Simulation summary

| Formula | Case | Method | Remark | log10 r (r in s⁻¹ per free site), from the gas phase at 1 Torr and 400 °C | log10 r (r in s⁻¹ per free site), from the gas phase at 1 Torr and 600 °C | log10 r (r in s⁻¹ per free site), from the gas phase at 1 Torr and 800 °C | log10 r (r in s⁻¹ per free site), from the gas phase at 1 Torr and 1000 °C | Common logarithm of the rate constant in s⁻¹ for the adsorbed reactant to cross the barrier at 400 °C | Common logarithm of the rate constant in s⁻¹ for the adsorbed reactant to cross the barrier at 600 °C |
|---|---|---|---|---|---|---|---|---|---|
| clean Si(001)-2×1, strained by +3.0% in its plane | reaction SiHCl3(g) → SiHCl2* + Cl* (dissociative adsorption; the two halves go to the two atoms of one dimer) at whichever two nearby dimer atoms give the lowest path (bare Si and bare Si), 2.51 nm² cell | transition-state theory on HSE06-D3(BJ)//r2SCAN+rVV10 | r2SCAN+rVV10 missed its lab check on barriers; a barrierless path may exist | 3.6 | 3.1 | 2.8 | 2.6 | 11.3 | 11.4 |